r²SCAN-L predicts that WRh3Al2 (P4/mmm) has a density of states N(E) averaged over approximately EF ± 0.2 eV of 0.325 states/eV per atom.

LDA predicts that BaSr2Ag6 (P6/mmm) has a density of states N(E) averaged over approximately EF ± 0.2 eV of 0.360 states/eV per atom.

PBEsol gives a film, in (001) orientation, of gadolinium phosphide (thickness: approx. 8 Å) a density of states N(E) averaged over approximately EF ± 0.2 eV of 0.088 states/eV per atom, a spin polarisation near the Fermi level of 62.67 % and a max. atomic spin moment ms of 6.801 μ_B.

HSE06 gives a film, in (100) orientation, of HfPd2Cu (t_film ≈ 8 Å, surface ∥ parent {110}_tet, Ni replacing the outermost Cu) a density of states N(E) averaged over approximately EF ± 0.2 eV of 0.506 states/eV per atom.

r2SCAN predicts that the (11-20) facet of AuCu2InSn4 (P-3m1) (10.8 Å thick film) has a density of states N(E) averaged over approximately EF ± 0.2 eV of 0.404 states/eV per atom.

rev-vdW-DF2 gives the (100) facet of HfTi2Ga2 (P4/mbm) (14.4 Å thick film) a density of states N(E) averaged over approximately EF ± 0.2 eV of 1.175 states/eV per atom.

vdW-DF-cx gives a film, in (010) orientation, of Hf3Pd2NiGaAl2 (t_film ≈ 12 Å, surface ∥ parent {10-10}_hex) a density of states N(E) averaged over approximately EF ± 0.2 eV of 0.628 states/eV per atom.

PBEsol gives americium(III) chloride (P63/m) (remark: doubtful) a density of states N(E) averaged over approximately EF ± 0.2 eV of 1.855 states/eV per atom and a spin polarisation near the Fermi level of 100 %.

HSE12s predicts that the (101) facet of Sr2Ag (I4/mcm) (10.5 Å thick film) has a density of states N(E) averaged over approximately EF ± 0.2 eV of 0.801 states/eV per atom.

HSEsol predicts that the (100) surface of CaFeNiAs2 (I-4m2) (6.0 Å film) (remark: not the ground state) has a density of states N(E) averaged over approximately EF ± 0.2 eV of 0.298 states/eV per atom, a spin polarisation near the Fermi level of 30.61 % and a max. atomic spin moment ms of 3.162 μ_B.

PBEsol gives BaIr2B2 (I4/mmm) a density of states N(E) averaged over approximately EF ± 0.2 eV of 0.251 states/eV per atom.

r²SCAN+rVV10 gives the (100) facet of CaRuSn (P4/nmm) (11.3 Å thick film) a density of states N(E) averaged over approximately EF ± 0.2 eV of 0.546 states/eV per atom.

r2SCAN predicts that the (10-10) facet of SrIrZn2 (P63/mmc) (11.2 Å thick film) has a density of states N(E) averaged over approximately EF ± 0.2 eV of 0.387 states/eV per atom.

PBEsol predicts that the (10-10) surface of Ca2PdAl3 (P63/mmc) (9.7 Å film) has a density of states N(E) averaged over approximately EF ± 0.2 eV of 0.530 states/eV per atom.

HISS gives the (100) facet of orthorhombic SrCuO2 (3.6 Å thick film) a density of states N(E) averaged over approximately EF ± 0.2 eV of 0.235 states/eV per atom.

r2SCAN gives the (10-10) facet of Mn5Ni (P-62m) (3.7 Å thick film) a density of states N(E) averaged over approximately EF ± 0.2 eV of 1.502 states/eV per atom.

r2SCAN gives the (100) surface of WRh3 (I4/mmm) (3.8 Å film) a density of states N(E) averaged over approximately EF ± 0.2 eV of 1.236 states/eV per atom.

HSE06 predicts that the (110) surface of Ge2SbTe4 (C2/m) (7.8 Å film) has a density of states N(E) averaged over approximately EF ± 0.2 eV of 0.398 states/eV per atom.

HSE06 predicts that a film, in (001) orientation, of Mg3PdIn (roughly 9 angstroms thick, using the ordered phase's crystallographic axes, outermost indium atoms replaced by tin) (remark: doubtful) has a density of states N(E) averaged over approximately EF ± 0.2 eV of 0.219 states/eV per atom.

HSE06 predicts that the (100) facet of Pd5In2Ge (Pbam) (8.4 Å thick film) has a density of states N(E) averaged over approximately EF ± 0.2 eV of 0.304 states/eV per atom.

r2SCAN gives the (111) facet of Mg3Ga (Pm-3m) (12.5 Å thick film) (remark: doubtful) a density of states N(E) averaged over approximately EF ± 0.2 eV of 0.372 states/eV per atom.

BEEF-vdW gives a film, in (10-10) orientation, of ScZr2Zn6 (t_film ≈ 13 Å, surface ∥ parent {11-20}_hex, In replacing the outermost Zn) a density of states N(E) averaged over approximately EF ± 0.2 eV of 0.823 states/eV per atom.

vdW-DF3-opt1 gives Pd4Te (P-421c) a density of states N(E) averaged over approximately EF ± 0.2 eV of 0.421 states/eV per atom.

LDA (VWN) predicts that the (101) facet of CrNi4 (I4/m) (8.7 Å thick film) has a density of states N(E) averaged over approximately EF ± 0.2 eV of 1.440 states/eV per atom.